Calculated properties

r²SCAN gives Cu2HgSiSe4 (space group I-42m) (-4.5% (001) biaxial strain) a calculated band gap of 0.50 eV.
GGA-PBEsol predicts that CsYHgF6 (space group P312) (-1% axial strain in the [0001] direction) has a calculated band gap of 3.44 eV.
DD-r²SCANH gives Al5As2P3 (space group R3m) (+0.75% biaxial strain in the (0001) plane) a calculated band gap of 2.31 eV.
RS-DDH+SOC gives Sr4TeSe3 (space group R-3m) a calculated band gap of 2.71 eV.
Experimentally, Al0.25Ga0.25In0.5P (alloy, F-43m) at ambient pressure has a band gap of 2.25 eV (disordered alloy, at direct-indirect crossover composition). r²SCAN+rVV10 gives In2GaAlP4 (space group P3m1) (under an applied pressure of 6 GPa) a calculated band gap of 1.30 eV.
r²SCAN gives MgNiCu (space group Imma) a calculated band gap of 0.00 eV.
PBEsol0 predicts that InGaV2O8 (space group C2/m) has a calculated band gap of 5.41 eV.
HSE gives MgPt2Zn2Ga2 (space group R-3m) a calculated band gap of 0.00 eV.
OFR2 gives nickel monophosphide (NiP) (space group Cmcm) (fixed MoP cell) a calculated band gap of 0.00 eV.
GGA-PBEsol predicts that Ba2HfSe4 (space group I4/mmm) (+1% (001) biaxial strain) has a calculated band gap of 0.33 eV.
GGA-PBEsol gives GaAl2Bi3 (space group Pmn21) (fixed GaAl2Sb3 cell) a calculated band gap of 0.00 eV.
As measured, unstrained ZnS (β, zincblende, F-43m) has a band gap of 3.84 eV. r²SCAN predicts that zinc(II) sulfide (ZnS) (space group P3m1) (-1% (11-20) biaxial strain) has a calculated band gap of 2.74 eV.